CuAu-I ordered InGaAs2 (space group P-4m2), Be on Ga's site next to Zn on Ga's site, an ordered alloy by HSE06 (remark: shallow levels aren't counted) -> only stable charge -2 e
β-gallium oxide, complex formed by Sn incorporated on the Ga sublattice and Zr incorporated on the Ga sublattice by HSE06 (remark: shallow levels aren't counted) -> only stable charge 2 e
zinc oxide, complex formed by Na incorporated on the Zn sublattice and a native Zn interstitial by HSE06 (remark: Na_Zn–Zn_i(+1) has rearranged away from the named sites; shallow levels aren't counted) -> only stable charge 1 e
silicon, complex formed by a substitutional Te dopant and N at an interstitial site by HSE06 (remark: shallow levels aren't counted) -> only stable charge 1 e